First-principles data

With r²SCAN, we obtain for an In atom (bonded to 5 O; 2.76 Å from the defect) at interstitial H (charge +1; as a hydroxyl; nearest metals In at 2.6 Å, In at 2.6 Å, Zn at 2.8 Å, In at 2.8 Å and Zn at 3.0 Å) in InGaZnO4 in a low-density amorphous state at 4.75 g/cm³ (remark: not checked against measurements; a learned potential made the glass; without the cell's charged background, about 0.2 eV higher per unit of positive charge; with the core hole its sign may differ) an initial-state ΔBE(In 1s) vs. the In mean in the defect-free film of -0.16 eV and an In 1s binding energy shift without final-state effects, relative to the same atom in the absence of the defect of 0.13 eV.
With r²SCAN, we obtain for an In atom (bonded to 6 O; to 5 O without the defect; 3.82 Å from the defect) at an O vacancy holding one H (charge -1; as H on metal; the missing O was bonded to 1 In, 1 Ga and 1 Zn; nearest metals Zn at 1.9 Å, In at 2.2 Å, Ga at 2.4 Å, Ga at 3.0 Å and Ga at 3.4 Å) in In-Ga-Zn oxide (amorphous, 2:1:1 metal atomic ratio) (remark: not checked against measurements; a learned potential made the glass; metals trap two of the electrons, and in HSE06 such forms are almost never as stable as charge +1; includes a lasting rearrangement of the glass; without the cell's charged background, about 0.2 eV higher per unit of positive charge; with the core hole its sign may differ) an initial-state ΔBE(In 1s) vs. the In mean in the defect-free film of 0.43 eV and an In 1s binding energy shift without final-state effects, relative to the same atom in the absence of the defect of 0.25 eV.
With r²SCAN, we obtain for an In atom (bonded to 6 O; to 5 O without the defect; 2.45 Å from the defect) at interstitial H (charge -1; as a hydroxyl; nearest metals Ga at 2.4 Å, In at 2.4 Å, In at 2.7 Å, Ga at 2.9 Å and In at 2.9 Å) in amorphous In-Ga-Zn oxide (In:Ga:Zn = 5:1:3) (remark: not checked against measurements; a learned potential made the glass; the structure isn't a minimum in HSE06; metals trap two of the electrons, and in HSE06 such forms are almost never as stable as charge +1; includes a lasting rearrangement of the glass; without the cell's charged background, about 0.2 eV higher per unit of positive charge; with the core hole its sign may differ) an initial-state ΔBE(In 1s) vs. the In mean in the defect-free film of -0.06 eV and an In 1s binding energy shift without final-state effects, relative to the same atom in the absence of the defect of 0.08 eV.
With r²SCAN, we obtain for an In atom (bonded to 6 O; 3.28 Å from the defect) at interstitial H (charge -1; as a hydroxyl; nearest metals In at 2.4 Å, In at 2.5 Å, Ga at 2.9 Å, Ga at 2.9 Å and In at 3.1 Å) in In-Ga-Zn oxide (amorphous, 4:2:3 metal atomic ratio) (remark: not checked against measurements; a learned potential made the glass; it may ionize in a larger cell; metals trap two of the electrons, and in HSE06 such forms are almost never as stable as charge +1; includes a lasting rearrangement of the glass; without the cell's charged background, about 0.2 eV higher per unit of positive charge; with the core hole its sign may differ) an initial-state ΔBE(In 1s) vs. the In mean in the defect-free film of 0.16 eV and an In 1s binding energy shift without final-state effects, relative to the same atom in the absence of the defect of 0.32 eV.
With r²SCAN, we obtain for an In atom (with a share of the trapped electrons; neighbours O at 2.14, 2.16, 2.23 and 2.24 Å; nearest metal In at 2.90 Å; 1.81 Å from the defect) at an O vacancy (charge 0; the missing O was bonded to 2 In and 1 Ga; nearest metals In at 1.5 Å, In at 1.8 Å, Ga at 1.9 Å, Ga at 3.5 Å and In at 3.6 Å) in indium gallium oxide (amorphous, 2 In per 1 Ga) (remark: not checked against measurements; a learned potential made the glass; with the core hole its sign may differ) an initial-state ΔBE(In 1s) vs. the In mean in the defect-free film of 0.18 eV and an In 1s binding energy shift without final-state effects, relative to the same atom in the absence of the defect of 0.50 eV.
With r²SCAN, we obtain for an In atom (bonded to 6 O; to 5 O without the defect; 2.77 Å from the defect) at interstitial H (charge -1; as a hydroxyl; nearest metals In at 2.7 Å, In at 2.8 Å, In at 2.9 Å, Ga at 2.9 Å and Zn at 3.1 Å) in In-Ga-Zn oxide (amorphous, 3:1:1 metal atomic ratio) (remark: not checked against measurements; a learned potential made the glass; it may ionize in a larger cell; metals trap two of the electrons, and in HSE06 such forms are almost never as stable as charge +1; includes a lasting rearrangement of the glass; without the cell's charged background, about 0.2 eV higher per unit of positive charge; with the core hole its sign may differ) an initial-state ΔBE(In 1s) vs. the In mean in the defect-free film of -0.07 eV and an In 1s binding energy shift without final-state effects, relative to the same atom in the absence of the defect of 0.27 eV.
With r²SCAN, we obtain for an In atom (neighbours O at 2.09, 2.12, 2.15, 2.20 and 2.32 Å; nearest metal Zn at 2.86 Å; 3.5 Å from the defect) at interstitial H (charge +1; as a hydroxyl; nearest metals Zn at 2.3 Å, Zn at 2.5 Å, Zn at 2.5 Å, In at 2.6 Å and In at 2.7 Å) in In-Ga-Zn oxide (amorphous, 3:1:2 metal atomic ratio) (remark: not checked against measurements; a learned potential made the glass; without the cell's charged background, about 0.2 eV higher per unit of positive charge; with the core hole its sign may differ) an initial-state ΔBE(In 1s) vs. the In mean in the defect-free film of 0.27 eV and an In 1s binding energy shift without final-state effects, relative to the same atom in the absence of the defect of -0.27 eV.
With r²SCAN, we obtain for an In atom (bonded to 5 O; 3.19 Å from the defect) at an O vacancy (charge 0; the missing O was bonded to 2 In and 1 Ga; nearest metals In at 1.6 Å, In at 1.8 Å, Ga at 2.8 Å, In at 3.2 Å and In at 3.9 Å) in In-Ga-Zn oxide (amorphous, 4:1:1 metal atomic ratio) (remark: not checked against measurements; a learned potential made the glass; includes a lasting rearrangement of the glass; with the core hole its sign may differ) an initial-state ΔBE(In 1s) vs. the In mean in the defect-free film of -0.04 eV and an In 1s binding energy shift without final-state effects, relative to the same atom in the absence of the defect of 0.10 eV.
With r²SCAN, we obtain for an In atom (bonded to 5 O; 3.89 Å from the defect) at an O vacancy holding one H (charge +1; as H on metal; the missing O was bonded to 2 In and 1 Ga; nearest metals In at 1.8 Å, In at 2.0 Å, Ga at 2.8 Å, In at 3.6 Å and Ga at 3.7 Å) in indium gallium oxide (amorphous, 1 In per 1 Ga) (remark: not checked against measurements; a learned potential made the glass; includes a lasting rearrangement of the glass; without the cell's charged background, about 0.2 eV higher per unit of positive charge; with the core hole its sign may differ) an initial-state ΔBE(In 1s) vs. the In mean in the defect-free film of 0.09 eV and an In 1s binding energy shift without final-state effects, relative to the same atom in the absence of the defect of 0.00 eV.
Calculations on an In atom (bonded to 6 O; 2.84 Å from the defect) at interstitial H (charge -1; as a hydroxyl; nearest metals In at 2.6 Å, Ga at 2.7 Å, In at 2.7 Å, In at 2.7 Å and In at 2.8 Å) in In-Ga-Zn oxide (amorphous, 10:1:1 metal atomic ratio) with r²SCAN (remark: not checked against measurements; a learned potential made the glass; it may ionize in a larger cell; metals trap two of the electrons, and in HSE06 such forms are almost never as stable as charge +1; without the cell's charged background, about 0.2 eV higher per unit of positive charge; with the core hole its sign may differ) yield an initial-state ΔBE(In 1s) vs. the In mean in the defect-free film of -0.39 eV and an In 1s binding energy shift without final-state effects, relative to the same atom in the absence of the defect of -0.03 eV.
With r²SCAN, we obtain for an In atom (bonded to 6 O; 2.60 Å from the defect) at interstitial H (charge -1; as a hydroxyl; nearest metals Ga at 2.3 Å, In at 2.6 Å, In at 2.7 Å, Ga at 2.7 Å and In at 2.9 Å) in In-Ga-Zn oxide (amorphous, 2:2:1 metal atomic ratio) (remark: not checked against measurements; a learned potential made the glass; the structure isn't a minimum in HSE06; metals trap two of the electrons, and in HSE06 such forms are almost never as stable as charge +1; without the cell's charged background, about 0.2 eV higher per unit of positive charge; with the core hole its sign may differ) an initial-state ΔBE(In 1s) vs. the In mean in the defect-free film of -0.24 eV and an In 1s binding energy shift without final-state effects, relative to the same atom in the absence of the defect of -0.22 eV.
Calculations on an In atom (with a share of the trapped electrons; neighbours O at 2.05, 2.06 and 2.08 Å; nearest metal In at 2.66 Å; 2.49 Å from the defect) at interstitial H (charge -1; as a hydroxyl; nearest metals Zn at 2.2 Å, Zn at 2.3 Å, In at 2.5 Å, Zn at 2.7 Å and Zn at 2.9 Å) in In-Ga-Zn oxide (amorphous, 1:1:4 metal atomic ratio) with r²SCAN (remark: not checked against measurements; a learned potential made the glass; metals trap two of the electrons, and in HSE06 such forms are almost never as stable as charge +1; includes a lasting rearrangement of the glass; without the cell's charged background, about 0.2 eV higher per unit of positive charge; with the core hole its sign may differ) yield an initial-state ΔBE(In 1s) vs. the In mean in the defect-free film of -0.07 eV and an In 1s binding energy shift without final-state effects, relative to the same atom in the absence of the defect of 0.29 eV.